Computed values

Crystal; System; Theory; Remark; Result
Al(CH3CH(CH2)CH3)3 adsorbed on Al-terminated θ-CuAl2(001) precovered with 1.6 hfac per nm²; 1.83 nm² cell, hfac: hexafluoroacetylacetonate; optB88-vdW//rev-vdW-DF2; "the same calculation in rev-vdW-DF2 missed its lab check on clean surfaces; the surface itself rearranges; it may split as it lands"; adsorption energy E_ads (negative = bound) -1.26 eV
amorphous In-Ga-O with In:Ga = 2:1; "O atom (of a hydroxyl; neighbours In at 2.11 Å (which has 5 O), Ga at 2.18 Å (5 O), In at 2.29 Å (5 O); H at 0.978 Å; 0.98 Å from the defect) at interstitial H (charge -1; as a hydroxyl; nearest metals Ga at 2.5 Å, In at 2.6 Å, In at 2.7 Å, Ga at 2.8 Å and In at 3.5 Å)"; r2SCAN meta-GGA; "such values missed their lab check; a learned potential made the glass; it may ionize in a larger cell; metals trap two of the electrons, and in HSE06 such forms are almost never as stable as charge +1"; "¹⁷O C_Q -5.98 MHz; EFG asymmetry parameter η 0.70"
the intermediate in the aqueous oxidation of the Si-Si bond of Si(OH)3-Si(OH)3 (a cluster model of silicon) by HO2⁻; "3 further explicit waters, etchant at 1 mol/L, multistep oxidation; at this point: with the bond whole"; ωB97M-V/SMD//B3LYP-D4; -; "Si-Si Wiberg bond order (bond to the leaving group) 0.77; net atomic charge of the silicon centre from intrinsic atomic orbitals 1.43 e; IAO atomic charge on the departing Si atom 1.41 e"
(0001)-oriented β-Si₃N₄ capped with Cl and NH at respective areal densities of 6.0 and 6.0 per nm²; etch step (*N)2(*NH)SiCl + H2O(g) → (*N)2SiCl(OH)···*NH2 (H2O adding across the Si-N back bond (to *NH)), periodic slab with a lateral area of 1.50 nm²; HSE06-D3(BJ)//r2SCAN+rVV10 with a ωB97M-V cluster correction; "not checked against measurements; other bonds change too; the product isn't quite the equation's"; ΔE_rxn from isolated reactants to product 0.12 eV
Pca2₁ Hf₀.₅Zr₀.₅O₂ with 12.5% Ce on the cation sites; on a (111) polar-phase template at +2% epitaxial strain, in its own energetically favored orientation, one Hf₁₄Zr₁₄Ce₄O₆₄ quasirandom configuration; DFT-LDA; not checked against measurements; energy relative to the polar orthorhombic Pca2_1 film 0.0 meV per formula unit
amorphous In-Ga-Zn oxide (In:Ga:Zn = 2:3:1); "O atom (bonded to 2 In and 1 Zn; to 2 In, 1 Ga and 1 Zn without the defect; 2.61 Å from the defect) at an O vacancy with one H 3.4 Å away (charge -1; as H on metal; the missing O was bonded to 2 In, 1 Ga and 1 Zn; the metals nearest to the vacant site are In at 1.5 Å, In at 1.8 Å, In at 2.6 Å, In at 2.8 Å and Ga at 3.4 Å)"; r2SCAN meta-GGA; "not checked against measurements; a learned potential made the glass; metals trap two of the electrons, and in HSE06 such forms are almost never as stable as charge +1; without the cell's charged background, about 0.2 eV higher per unit of positive charge; with the core hole its sign may differ"; "initial-state ΔBE(O 1s) vs. the O mean in the defect-free film -0.55 eV; O 1s binding energy shift in the initial-state approximation, relative to the same atom without the defect -0.49 eV"
bare 4H-SiC(11-20); "surface C atom (bonded to 3 Si, and to C of the adsorbate; 0.1 Å above the adsorbate-free surface's top heavy atom) beside intact adsorbed acetylacetone (enol), coverage 0.93 per nm²"; HSE06 ΔSCF on r2SCAN+rVV10 geometries; at best metastable, as a reacted form is lower; "C 1s core ionization energy (relative to the vacuum level of the surface with no adsorbate, calibrated using one experimental peak) 289.03 eV; C 1s BE shift from the substrate signal 1.13 eV"
amorphous In-Zn-O with In:Zn = 5:1; "O atom (bonded to 4 In; 2.98 Å from the defect) at an O vacancy holding one H (charge -1; as H on metal; the missing O was bonded to 4 In; nearest metals In at 2.0 Å, In at 2.2 Å, In at 2.3 Å, In at 2.4 Å and Zn at 3.3 Å)"; HSE06 on r2SCAN geometries; "such values missed their lab check; a learned potential made the glass; it may ionize in a larger cell; metals trap two of the electrons, and in HSE06 such forms are almost never as stable as charge +1"; ¹⁷O C_Q -3.38 MHz